| compound | case | theory | result |
|---|---|---|---|
| transition state of the gas-phase ligand exchange Al(CH3CH(CH3)O)(CH3)2 + SiH3N(CH3)2 → Al(CH3CH(CH3)O)(N(CH3)2)(CH3) + SiH3CH3 | singlet reaction channel | ωB97X-D3(BJ) | distance between the Si and C atoms of the bond being made 2.17 Å; Si–C Mayer bond order (forming bond) 0.64 |
| an intermediate of the gas-phase reaction Al(CH3)3 + Si(OH)3(Si(OH)3) → Al(Si(OH)3)(CH3)2 + Si(OH)3(CH3) | singlet, whose only reacting bonds are the old Si-Si and the new Si-C; second reactant: a molecular model of an oxygen vacancy, which is an Si-Si bond; surface modeled: silica | ωB97X-D3(BJ) | Si–C distance (bond formed in the reaction) 1.88 Å; MBO(Si–C) for the bond formed during the reaction 1.11 |
| gaseous SiMe3⁻ | singlet, anion of: trimethylsilyl radical | ωB97X-D3(BJ) | distance from the silicon centre to a ligand carbon atom 1.948 Å; angle subtended at Si by two C atoms 97 deg |
| first transition state in the aqueous cleavage of the Si-C bond of SiF3-CH3 (a cluster model of a low-k organosilicate) by F⁻ with NH4⁺ | 3 further explicit waters, etchant at 1 mol/L, its parts already together, associative path; at this point: Si-F forms | B3LYP-D4/C-PCM | Si–C distance to the leaving group 1.819 Å; unsigned wavenumber of the imaginary mode 32 cm-1; internuclear distance of the nascent Si–F bond 2.826 Å; angle between the incoming and leaving groups at the reaction center 80 deg |
| gaseous SiEt(OMe)2⁻ | singlet, anion of: ethyldimethoxosilicon | ωB97X-D3(BJ) | distance from the silicon centre to a ligand carbon atom 1.947 Å; distance from the silicon centre to a ligand oxygen atom 1.748 Å; smallest C–Si–O bond angle 93 deg; maximum C–Si–O valence angle 100 deg; angle subtended at Si by two O atoms 100 deg |
| product complex of the gas-phase reaction Hf(CH3O)(MeCp)2(CH3) + Si(NH2)4 → Hf(CH3O)(MeCp)2(NH2) + Si(CH3)(NH2)3 | singlet; second reactant: a molecular model of an amino group; surface modeled: silicon nitride | ωB97X-D3(BJ) | Si–C distance (bond formed in the reaction) 1.87 Å; MBO(Si–C) for the bond formed during the reaction 1.14 |
| transition state in the aqueous cleavage of the Si-C bond of SiF3-CH3 (a cluster model of a low-k organosilicate) by acid hydrolysis with H3O⁺ | no further explicit waters, etchant at 1 mol/L, direct path with no adduct; at this point: Si-O forms, Si-C breaks and H transfer | B3LYP-D4/C-PCM | Si–C distance to the leaving group 1.942 Å; unsigned wavenumber of the imaginary mode 192 cm-1; internuclear distance of the nascent Si–O bond 2.261 Å; angle between the incoming and leaving groups at the reaction center 83 deg |
| the intermediate in the aqueous cleavage of the Si-C bond of Si(CH2SiH3)F2-CH2SiH3 (a cluster model of SiC or SiCO) by F⁻ | 3 further explicit waters, etchant at 1 mol/L, associative path; at this point: adduct | B3LYP-D4/C-PCM | Si–C distance to the leaving group 1.875 Å |